Computed values

The ligand transfer F* + BBr3 → Br* + BFBr2, which hands Br to a top Hf atom (originally bonded to 6 F) on HfF₄ (100) (A = 1.52 nm² per surface cell) was studied in HSE06-D3(BJ)//r2SCAN+rVV10 (remark: not checked against measurements), where its adsorption energy of the reactant in the initial state, negative when bound equals -0.61 eV, its net reaction energy including product desorption, relative to the separated reactants equals -0.48 eV, its reaction energy before product desorption, relative to the separated reactants equals -0.63 eV and its desorption energy of the product molecule equals 0.15 eV.
Within r2SCAN+rVV10, the reaction O-WF5* + SiH4 → O-WHF4* + SiH3F (ligand swap with a co-reactant; following O-H* + WF6 → O-WF5* + HF; the grafted W is bonded to one O of the surface) on silanol-terminated SiO₂(101) in the α-cristobalite structure, αOH = 4.9 OH/nm² (single silanols only) (lateral cell area of 1.63 nm²) (remark: not checked against measurements) is found to have a ΔE_ads before reaction (negative if bound) of -0.28 eV, an overall reaction energy, from separated reactants to separated products of 0.46 eV, an energy of reaction from isolated reactants to isolated products, at the best site identified of 0.38 eV, a reaction energy ΔE, separated reactants → adsorbed products (before desorption) of 0.18 eV and a desorption energy E_des (gaseous product) of 0.29 eV.